crystal	case	method	remark	effective coordination number of Ti	maximum titanium offset with respect to its site in the ideal structure [Å]	average bond length at the Zn sites [Å]	shortest Zn bond length [Å]	effective coordination number of Zn	maximum zinc offset with respect to its site in the ideal structure [Å]
perovskite CaTiO₃ with 1 Zn_Ti and 2 Nb_Ti substitutions in 8 formula units	most stable configuration found, fully relaxed cell, P1 symmetry	r2SCAN+rVV10	not checked against measurements	5.8	0.12	2.068	2.049	6	0.01